La1 Pd5 (P6/mmm, No. 191) by PET-OMat-S (machine-learned potential) -> formation energy -0.58 eV/atom
Cl1 F2 Na3 (C2/m, No. 12) by PBE (remark: doubtful: it includes the strain energy of another functional's geometry) -> formation energy -2.35 eV/atom